Crystal; System; Functional; Remark; Equilibrium defect charge for any Fermi-level position in the band gap of 4H-SiC [e]
Al on Si's site with added H near the interface of SiO2 on the polar faces of 4H-SiC; 3.2 Å into the 4H-SiC from interface 1, the Si face, (0001), of 4H-SiC against SiO2; HISS; "one site in one model; shallow levels aren't counted"; 0.00